{"compound": "diantimony trisulfide (Sb2S3)", "system": "ultrathin sheet", "method": "r²SCAN", "lattice constant a [Å]": 3.808, "lattice constant b [Å]": 11.36, "mean distance to the nearest neighbour [Å]": 2.487, "height between the outermost atoms [Å]": 4.777, "shortest distance from S to its first shell of neighbours [Å]": 2.425, "longest distance from S to its first shell of neighbours [Å]": 2.658}